Calculations on an Al vacancy near the interface of SiO2 on the polar faces of Al0.25Ga0.75N (5.8 Å into the Al0.25Ga0.75N from interface 1, the metal face, (0001), of Al0.25Ga0.75N against SiO2, at a site bonded to 4 N) with TASK (remark: one site in one model; not converged with the cell's size; the same calculation in HSE06 missed its lab check) yield a transition level above valence band of Al0.25Ga0.75N (-1/-2) of 1.12 eV.